tetragonal VBa2O4 [I4/mmm] by r2SCAN -> magnetic moment 0.1 Bohr magnetons per atom